DFT results

At the r2SCAN + SOC level, triclinic PbC$_{12}$N$_{4}$H$_{10}$Cl$_{2}$ (space group No. 2) shows a Seebeck coefficient S of the undoped material at 900 K of -95 μV K⁻¹. According to r2SCAN meta-GGA, LiAlSi2O6 (space group C2/c) (at 300 K) has an anharmonic phonon linewidth as a percentage of phonon frequency (weighted by heat capacity) of 3.8. At the r2SCAN+U+rVV10 level, monoclinic Rb$_{2}$WCl$_{6}$ (space group No. 12) shows an antiferromagnetic ordering temperature of 6.2 K, a magnetic transition temperature (MFA) of 9.0 K, an energy span of the magnon dispersion of 3.2 meV, a maximum spin wave speed c$_{max}$ of 2.2 km s⁻¹ and a minimum spin-wave velocity of 0.64 km s⁻¹. According to HSE06 + SOC, rhombohedral Ba$_{2}$ZrTiS$_{6}$ (space group No. 166) has a Seebeck coefficient S of the undoped material at 300 K of -448 μV K⁻¹. At the r2SCAN meta-GGA level, 197Au Mössbauer spectroscopy of monoclinic KAu(SeO$_{4}$)$_{2}$ (space group No. 12) shows a QS(Au) of -0.58 mm/s, an EFG tensor eigenvalue V$_{zz}$ for Au of -5.31 ×10²¹ V/m² and an EFG asymmetry parameter η at the Au site of 0.42. According to r2SCAN+U+rVV10, monoclinic HgV$_{2}$Cl$_{4}$ (space group No. 12) has an EFG tensor eigenvalue V$_{zz}$ for Hg of -5.94 ×10²¹ V/m², an EFG asymmetry parameter η at the Hg site of 0.33, an abs(C$_{Q}$) for Hg of 55.6 MHz and a highest-frequency Hg NQR line of 28.3 MHz. At the r2SCAN meta-GGA level, spinel FeCr$_{2}$S$_{4}$ shows a calculated lowest direct bandgap of 0.36 eV. At the r2SCAN + SOC level, tetragonal GdBi$_{2}$O$_{4}$Br (space group No. 123) shows a m$_{orb}$(Gd) for M ∥ c of 0.016 μ_B and a μ$_{orb}$ of Gd (spins ∥ [110]) of 0.016 μ_B. At the r2SCAN + SOC level, NaCoVSe3 (space group P21/m) shows an orbital contribution to the Co magnetic moment with spins oriented along [1 0 −0.57] of 0.112 μ_B and an orbital contribution to the V magnetic moment with spins oriented along [1 0 −0.57] of -0.011 μ_B. According to r2SCAN+U+rVV10 shifted to the HSE06 gap, monoclinic Tl$_{2}$Hg$_{2}$NiCl$_{8}$ (space group No. 12) has a direct absorption edge (α = 1 μm⁻¹) of 3.73 eV, a calculated absorption threshold measured from the band-gap energy of 0.37 eV, a direct absorption edge (α = 10 μm⁻¹) of 4.08 eV, a linear absorption coefficient (direct transitions, 589 nm) of 0.00 per μm and an ideal PCE at 0.5 μm absorber thickness (direct transitions only) of 0.9 %. According to r2SCAN+rVV10, rhombohedral Ba$_{2}$NiCu$_{2}$ (space group No. 166) has an abs(C$_{Q}$) for Ni of 10.2 MHz and a highest-frequency Ni NQR line of 5.09 MHz. According to r2SCAN meta-GGA, tetragonal RaFeAsO (space group No. 129) has a current spin polarization of -10 %.